Computed values

Ti6Ga3Al (P21/m) by r2SCAN → electric field gradient Vzz at Al 0.86 ×10²¹ V/m², Al quadrupolar asymmetry parameter ηQ 0.90, Al NQCC (absolute value) 3.04 MHz, highest pure quadrupole resonance frequency of aluminum 0.817 MHz
CeAcSbO2 (I4mm) by r2SCAN → electric field gradient Vzz at O -1.31 ×10²¹ V/m², O quadrupolar asymmetry parameter ηQ 0.13, O NQCC (absolute value) 0.811 MHz, highest pure quadrupole resonance frequency of oxygen 0.242 MHz
Mg4In (I4/m) by r2SCAN → electric field gradient Vzz at Mg 0.24 ×10²¹ V/m², Mg quadrupolar asymmetry parameter ηQ 0.87, Mg NQCC (absolute value) 1.14 MHz, highest pure quadrupole resonance frequency of magnesium 0.308 MHz, electric field gradient Vzz at In -2.51 ×10²¹ V/m², In quadrupolar asymmetry parameter ηQ 0.00
Eu4Cd2TlPb (P4/mmm) by r2SCAN → electric field gradient Vzz at Pb 1.44 ×10²¹ V/m², Pb quadrupolar asymmetry parameter ηQ 0.32
TlNpNbO6 (P-31c) by r²SCAN+U → electric field gradient Vzz at O -2.01 ×10²¹ V/m², O quadrupolar asymmetry parameter ηQ 0.95, O NQCC (absolute value) 1.25 MHz, highest pure quadrupole resonance frequency of oxygen 0.332 MHz
MnFe4SiB2 (I4/mcm) by r2SCAN → electric field gradient Vzz at Si 0.24 ×10²¹ V/m², Si quadrupolar asymmetry parameter ηQ 0.00, electric field gradient Vzz at B -0.28 ×10²¹ V/m², B quadrupolar asymmetry parameter ηQ 0.76, B NQCC (absolute value) 0.277 MHz, highest pure quadrupole resonance frequency of boron 0.151 MHz
Mg3Ag (P63/mmc) by r2SCAN → electric field gradient Vzz at Mg 0.16 ×10²¹ V/m², Mg quadrupolar asymmetry parameter ηQ 0.14, Mg NQCC (absolute value) 0.768 MHz, highest pure quadrupole resonance frequency of magnesium 0.230 MHz, electric field gradient Vzz at Ag -1.04 ×10²¹ V/m², Ag quadrupolar asymmetry parameter ηQ 0.00
cadmium(II) sulfide (I4/m) by r²SCAN+rVV10 → electric field gradient Vzz at Cd 9.00 ×10²¹ V/m², Cd quadrupolar asymmetry parameter ηQ 0.56, electric field gradient Vzz at S 3.27 ×10²¹ V/m², S quadrupolar asymmetry parameter ηQ 0.84, S NQCC (absolute value) 5.49 MHz, highest pure quadrupole resonance frequency of sulfur 3.05 MHz
Ta3MoZn8 (P3m1) by r2SCAN → electric field gradient Vzz at Mo -1.29 ×10²¹ V/m², Mo quadrupolar asymmetry parameter ηQ 0.00, Mo NQCC (absolute value) 0.686 MHz, highest pure quadrupole resonance frequency of molybdenum 0.206 MHz
Li3ZnGa (P21/m) by r2SCAN → electric field gradient Vzz at Zn 2.76 ×10²¹ V/m², Zn quadrupolar asymmetry parameter ηQ 0.48, Zn NQCC (absolute value) 8.15 MHz, highest pure quadrupole resonance frequency of zinc 2.35 MHz, electric field gradient Vzz at Ga 1.41 ×10²¹ V/m², Ga quadrupolar asymmetry parameter ηQ 0.40
LiGeF5 (C2/c) by r2SCAN → electric field gradient Vzz at Li -0.097 ×10²¹ V/m², Li quadrupolar asymmetry parameter ηQ 0.08, Li NQCC (absolute value) 0.094 MHz, highest pure quadrupole resonance frequency of lithium 0.047 MHz, electric field gradient Vzz at Ge 13.6 ×10²¹ V/m², Ge quadrupolar asymmetry parameter ηQ 0.01
Rb3Ac(AsO4)2 (P-3m1) by r2SCAN → electric field gradient Vzz at Ac -1.09 ×10²¹ V/m², Ac quadrupolar asymmetry parameter ηQ 0.00, electric field gradient Vzz at As -7.82 ×10²¹ V/m², As quadrupolar asymmetry parameter ηQ 0.00, As NQCC (absolute value) 58.8 MHz, highest pure quadrupole resonance frequency of arsenic 29.4 MHz
Pa8HfS17 (C2/m) by r2SCAN → electric field gradient Vzz at Hf -12.1 ×10²¹ V/m², Hf quadrupolar asymmetry parameter ηQ 0.58, Hf NQCC (absolute value) 984 MHz, highest pure quadrupole resonance frequency of hafnium 203 MHz
CuSc5Se4 (I4/m) by r2SCAN → electric field gradient Vzz at Cu -4.56 ×10²¹ V/m², Cu quadrupolar asymmetry parameter ηQ 0.00, Cu NQCC (absolute value) 24.3 MHz, highest pure quadrupole resonance frequency of copper 12.1 MHz, electric field gradient Vzz at Se -2.59 ×10²¹ V/m², Se quadrupolar asymmetry parameter ηQ 0.96
Rb4K3O2I3 (Immm) by r²SCAN+rVV10 → electric field gradient Vzz at O -0.99 ×10²¹ V/m², O quadrupolar asymmetry parameter ηQ 0.33, O NQCC (absolute value) 0.614 MHz, highest pure quadrupole resonance frequency of oxygen 0.180 MHz
BaYGa (P4/nmm) by r2SCAN → electric field gradient Vzz at Ba -1.73 ×10²¹ V/m², Ba quadrupolar asymmetry parameter ηQ 0.00, Ba NQCC (absolute value) 9.86 MHz, highest pure quadrupole resonance frequency of barium 4.93 MHz, electric field gradient Vzz at Y 4.07 ×10²¹ V/m², Y quadrupolar asymmetry parameter ηQ 0.00
Pt3CuBe2 (P4/mmm) by r2SCAN → electric field gradient Vzz at Cu 0.89 ×10²¹ V/m², Cu quadrupolar asymmetry parameter ηQ 0.00, Cu NQCC (absolute value) 4.74 MHz, highest pure quadrupole resonance frequency of copper 2.37 MHz, electric field gradient Vzz at Be -0.03 ×10²¹ V/m²
CuZn (C2/m) by r2SCAN → electric field gradient Vzz at Cu 1.74 ×10²¹ V/m², Cu quadrupolar asymmetry parameter ηQ 0.20, Cu NQCC (absolute value) 9.25 MHz, highest pure quadrupole resonance frequency of copper 4.65 MHz, electric field gradient Vzz at Zn -1.23 ×10²¹ V/m², Zn quadrupolar asymmetry parameter ηQ 0.56
MnSbPoO6 (Cc) by r²SCAN+U → electric field gradient Vzz at Mn -3.77 ×10²¹ V/m², Mn quadrupolar asymmetry parameter ηQ 0.72, Mn NQCC (absolute value) 30.1 MHz, highest pure quadrupole resonance frequency of manganese 8.33 MHz, electric field gradient Vzz at Sb 7.90 ×10²¹ V/m², Sb quadrupolar asymmetry parameter ηQ 0.25
C24H20BrNO3 (P1) by r²SCAN+rVV10 → electric field gradient Vzz at N -8.89 ×10²¹ V/m², N quadrupolar asymmetry parameter ηQ 0.17, N NQCC (absolute value) 4.39 MHz, highest pure quadrupole resonance frequency of nitrogen 3.48 MHz, electric field gradient Vzz at Br 72.9 ×10²¹ V/m², Br quadrupolar asymmetry parameter ηQ 0.11
CsKSnO3 (C2/c) by r2SCAN → electric field gradient Vzz at Cs 10.9 ×10²¹ V/m², Cs quadrupolar asymmetry parameter ηQ 0.61, Cs NQCC (absolute value) 0.904 MHz, highest pure quadrupole resonance frequency of cesium 0.186 MHz, electric field gradient Vzz at K 2.26 ×10²¹ V/m², K quadrupolar asymmetry parameter ηQ 0.62
Ta9O21(AsO4) (I-4) by r2SCAN → electric field gradient Vzz at As 5.10 ×10²¹ V/m², As quadrupolar asymmetry parameter ηQ 0.00, As NQCC (absolute value) 38.4 MHz, highest pure quadrupole resonance frequency of arsenic 19.2 MHz
RaBe3O4 (P-62c) by r2SCAN → electric field gradient Vzz at Ra -22.0 ×10²¹ V/m², Ra quadrupolar asymmetry parameter ηQ 0.00
YInTeO6 (P312) by r2SCAN → electric field gradient Vzz at Y -1.60 ×10²¹ V/m², Y quadrupolar asymmetry parameter ηQ 0.00, electric field gradient Vzz at In 7.37 ×10²¹ V/m², In quadrupolar asymmetry parameter ηQ 0.00, In NQCC (absolute value) 138 MHz, highest pure quadrupole resonance frequency of indium 22.9 MHz